Computed values

Cs2PbF6 [Fm-3m] by PBE+D3(BJ) → calculated E_g 3.98 eV
AlBN2 [Amm2] by LDA → calculated E_g 2.69 eV
AgAsF4 [Cmmm] by PBE → directionally averaged hole effective mass (harmonic mean) 0.872 m0
ordered In0.25Al0.5Ga0.25As0.75Sb0.25 [P1], P1 ordering, 58% unlike pairs by PET-MAD-S 1.6 (machine-learned potential) → volume 25.8 Å³ per atom
BiIn3O6 [R3] by HSE06@PBE → calculated E_g 2.79 eV
ordered In0.5Ga0.25Al0.25Sb [P-42m] by AM05 → volume 32.3 Å³ per atom
Pb2Si3C5 [P3m1] by PBE (remark: doubtful: the gap is so narrow that the bands may be inverted) → m_e* 0.12 m0
In2GaAl3As6 [P3m1] by PET-OMat-S (machine-learned potential) → bulk modulus B 58 GPa